Calculated properties

## MgNi2O3(O2) (Cmcm), (010) surface
r2SCAN results
adsorption energy of COOH by r2SCAN: -1.61 eV
adsorption energy of HCOO by r2SCAN: -1.92 eV
adsorption energy of COOH less that of HCOO by r2SCAN: 0.31 eV

## MgZn2-type Mo₂Ni₃Si, (101̄2) surface
r2SCAN results
surface energy: 2.97 J/m²

## Bi1 Pd5 Se1 (P4/mmm), (001) surface
RPBE results
adsorption energy of O by RPBE: 2.214 eV
adsorption energy of OOH by RPBE: 4.45 eV
adsorption energy of O less that of OOH by RPBE: -2.23 eV

## MoS₂ (molybdenum disulfide) (P6₃/mmc), N(S)
the study of a defect (r2SCAN+rVV10, against HSE06's band edges) results
defect's formation energy in mid-gap, under the growth that favours it: 1.08 eV

## Ca3Al2O6 (I4/mmm), site: Ca1
an estimate of Ce³⁺'s light (r2SCAN+U ΔSCF and a learned potential's force constants, scaled to measurement) results
estimated energy of Ce³⁺'s 5d-4f emission: 1.51 eV

## V3PdCu (I4mm), (001) surface
r2SCAN results
remark: on the Pd side of (001), next to Pd and V
barrier to splitting adsorbed O2 in r2SCAN: 0.08 eV
energy of O2's fragments side by side in r2SCAN: -4.29 eV

## LaMgAl₁₁O₁₉ (lanthanum magnesium hexaaluminate) (P6₃mc)
r2SCAN+U ΔSCF, scaled to measurement results
estimated energy of Ce³⁺'s lowest 4f-5d absorption: 4.46 eV

## Ge1 Y2 (P6̄2m), (0001) surface
r2SCAN results
adsorption energy of whole N2 in r2SCAN: -2.85 eV

## monoclinic cobalt metavanadate
HSE06 results
calculated band gap: 3.03 eV

## B1 P15 Pd48 (Cm)
r2SCAN results
volume: 14.5 Å³ per atom

## Ag16 Cu8 Ni1 O32 P7 (P1)
r2SCAN results
density: 6.14 g/cm³
energy above competing phases: 99 meV/atom
cohesive energy: 4.21 eV/atom

## GdTe₃ (gadolinium tritelluride) (Cmcm)
r2SCAN results
calculated band gap: 0.00 eV

## Al3 C4 Zr2 (P6₃/mmc)
r2SCAN results
elongation of the equilibrium shape: 1
flatness of the equilibrium shape: 1.16
mean surface energy of the equilibrium shape: 2.067 J/m²
formation energy of a 5 nm particle: -0.398 eV per atom

## Mg26 Pb1 Se27 (Fm3̄m)
B3LYP results
calculated band gap: 3.11 eV

## double perovskite Ba₂CaMoO₆
HSE06 results
calculated least direct gap: 3.51 eV

## Ac2H3As3O9 (Pnma)
r2SCAN results
net magnetic moment: 0.00 μB per atom